## V5MnCoN7 (P3m1)
r2SCAN meta-GGA results
computed band gap: 0.00 eV

## In3Al7Sb10 (Cm)
HSE06 with spin-orbit coupling results
computed band gap: 1.14 eV